DFT results

ordered Ca3Mg0.5Cd1.5In (I4mm) was studied in r2SCAN+D3(BJ), where its ΔEf equals -0.4 eV atom⁻¹.